| compound | symmetry | case | theory | remark | result |
|---|---|---|---|---|---|
| CH2NH2(ads) → CH2NH(ads) + H(ads) on CoSi(100) with mixed Co/Si termination | - | - | optB88-vdW//rev-vdW-DF2 | not checked against measurements | reaction energy with each species adsorbed separately 0.03 eV |
| Al3Sc | Pm-3m | Ti on Al's site at the superlattice intrinsic stacking fault on (111), with a shift of 1/3[-1-12] | RPBE on r2SCAN geometries | not checked against measurements | segregation energy at the site closest to the fault plane (negative = bound) -0.154 eV |
| an O vacancy near the interface of amorphous SiO2 on amorphous InGaZnO4 (model 2) | - | 5.4 Å into the amorphous SiO2 from interface 1, total charge 0, reaction: Si-Si + NH3 → Si-NH2 + H-Si | r2SCAN | one path at one site in one model; only H's modes are counted; not checked against measurements | ZPE correction to the forward barrier (H) -0.155 eV; zero-point energy correction to the forward activation energy, with deuterium -0.110 eV; ZPE(transition state) − ZPE(final state) for hydrogen -0.075 eV; zero-point vibrational energy correction to the reverse activation barrier, deuterium isotope -0.053 eV; zero-point energy correction to the reaction energy, with hydrogen -0.081 eV; ZPE(final state) − ZPE(initial state), D isotope -0.057 eV |
| gas-phase ligand exchange between GeH4 and Zn(C2H5)2 to form GeH3CH2CH3 and ZnH(C2H5) | - | - | transition-state theory with Eckart tunneling on CCSD(T)//ωB97X-D3(BJ) | not checked against measurements; its basis overbinds saddles with such heavy atoms, so the barrier is probably too low | log10(k∞/cm³ molecule⁻¹ s⁻¹) at 100 °C -35.2; log10(k∞/cm³ molecule⁻¹ s⁻¹) at 200 °C -30.7; log10(k∞/cm³ molecule⁻¹ s⁻¹) at 300 °C -27.7; log10(k∞/cm³ molecule⁻¹ s⁻¹) at 400 °C -25.6 |
| NH2_ads + O_ads → NH_ads + OH_ads on the Si termination of hexagonal MoSi2(10-11) | - | - | harmonic transition-state theory on r2SCAN+rVV10//rev-vdW-DF2 | the same calculation in rev-vdW-DF2 missed its lab check on barriers | log10 k_fwd (s⁻¹ per site, unit coverages) at 200 °C 1.1; log10 k_fwd (s⁻¹ per site, unit coverages) at 300 °C 3.3; log10 k_fwd (s⁻¹ per site, unit coverages) at 400 °C 4.9; base-10 logarithm of the per-site reverse rate constant in s⁻¹ at 300 °C and unit coverages 7.4 |
| paired Al_Hf and V_O at the 180° DW on (010) in o-Hf0.5Zr0.5O2 (Pca2_1) | - | tetragonal displacement pattern kept, polar layers unshifted, cations ordered on alternate (001) planes, +1 charge state, defect at (x, y, z) = (0, 0, 0) and (0.25, -0.25, -0.25) of the nonpolar parent cell, 3-fold O site, areal defect density 1/(53 Å²) on the wall | r2SCAN on r2SCAN+rVV10 geometries | not checked against measurements; uncorrected for its images' field, which can attract the wall | defect energy offset between the two domains, magnitude 0.134 eV |
| Si-for-Al substitution at the Σ9 (221)[1-10] STGB of CsCl-type RuAl | - | one impurity atom per 0.80 nm² | r2SCAN | not checked against measurements | Rice-Wang embrittlement energy per solute atom, signed negative for embrittlers and positive for cohesion enhancers, solute at its lowest-energy site on either fracture surface 0.17 eV; change in work of separation per unit area (solute at its most stable site on either fracture surface) 0.03 J m⁻²; solute segregation energy to the free surface of RuAl, substitutional bulk reference, most favourable site on either fracture surface (negative favours segregation) -0.15 eV |
| CuAl2 (copper dialuminide) | I4/mcm | Cu self-interstitial | r2SCAN + transition-state theory with r2SCAN vibrations | this method missed its lab check on diffusion in compounds | log10(D_defect,c / cm² s⁻¹) at 300 °C -7.6 |
| ferroelectric o-phase (Pca21) Hf0.5Zr0.5O2 (001) layer between two grounded Mo (110) contacts | - | film: ordered alloy of 8 cation planes, biaxial strain: +2%, electrodes: bcc Mo strained to the film, interfaces: abrupt, single domain, P reference: cubic fluorite | RPBE on r2SCAN+rVV10 geometries | the same calculation in HSE06 missed its lab check | n-type SBH (polarization away from the interface) 1.37 eV; electron barrier height for polarization directed toward the interface 1.28 eV; Schottky barrier for holes ΦBp (P away from the contact) 2.76 eV; Φp (P pointing toward the interface) 2.85 eV |
| the transition state of the gas-phase silylation SiF4 + SiH4 → SiH3SiF3 + HF | - | singlet path | ωB97X-D3(BJ) | - | bond-forming H···F distance 1.17 Å; MBO of the forming H–F bond 0.42 |
| interfacial S in the Ir(111)/N-TiN(111) coincidence interface (N-terminated TiN) | - | solute on the most open Ir site, one per 1.02 nm², 16:13 cell match, 13.9° rotation, TiN strain 0.8% and 0.8% | r2SCAN | not checked against measurements; an idealized interface, with no sites tried inside the TiN; the solute relaxes over 1 Å off that site | solute segregation energy, referenced to a substitutional site in bulk Ir (negative values favour segregation) -2.56 eV |
| S replacing Ni at the (101) twin boundary in NiSi with the MnP structure | - | one impurity atom per 1.01 nm² | RPBE | not checked against measurements; the solute relaxes over 1 Å off that site | solute segregation energy to the energetically preferred site from a substitutional site in bulk NiSi (negative if bound) -1.47 eV |
| ZnInGaO4 (IGZO) | R3m | Sb replacing Zn, ordered host, defect charge +1, carrier scattering of phonons omitted, direction-averaged | HSE06 (partly with r2SCAN force constants) + T-matrix and Boltzmann transport | the same calculation in r2SCAN missed its lab check on dopants that give free carriers; the defect's scattering is probably a little low; the real, disordered material conducts heat much less well | concentration of defects at which the phonon thermal conductivity at room temperature falls by 10% 3.8e+18 per cm³; concentration of defects at which the phonon thermal conductivity at room temperature falls by 50% 1e+20 per cm³ |
| clean β-Si3N4(0001) surface | - | Cl atom (bonded to Hf, and to Si of the surface; one of 3 alike) of intact adsorbed HfCl4, coverage = 0.67/nm2 | HSE06 ΔSCF on r2SCAN+rVV10 geometries | its lab check passed, but had no case like this; the surface is metastable, as it has a lower form; partly dissociated, with a bond stretched by over 18% | Cl 2p3/2 binding energy (referenced to the vacuum level of the adsorbate-free surface, calibrated to one measured line) 205.32 eV |
| wurtzite gallium(III) nitride | P63mc | complex formed by Ge replacing Ga and a vacant Ga site, charge +1, spin 3/2, about C1 symmetry, nucleus: Ga with 4 N at 1.92 to 1.97 Å, 4.77 Å from the atom with the most spin | HSE06 | the ground state is unsure | CQ(⁶⁹Ga) -13.3 MHz; electric field gradient asymmetry parameter 0.34; integrated spin magnetization in the atom's Voronoi volume -0.006 electrons; local s-channel spin population (PAW-sphere projection) -0.006 electrons; l = 1 component of the spin population in the atom's PAW sphere -0.011 electrons; d-orbital spin population in the atom's PAW sphere 0.009 electrons |
| Zr-substituted perovskite SrTiO3 (1 Zr on Ti sites per 4 formula units) | - | pseudomorphic (001) film on LaNiO3, P4 structure, pseudocubic setting a ≤ b, monodomain, 0 K, strain held fixed | r2SCAN+rVV10 with PBEsol's Born charges and ε∞ | this method missed its lab check; for one orientation of the dopants; the cell is polar, so this may be a frozen ferroelectric's response; omits the quantum motion that keeps real SrTiO3 non-polar | average static dielectric constant 49.3; static relative permittivity along the film normal 41.4; static dielectric tensor component εaa 53.3; static dielectric constant along b 53.3; c-axis static dielectric constant 41.4 |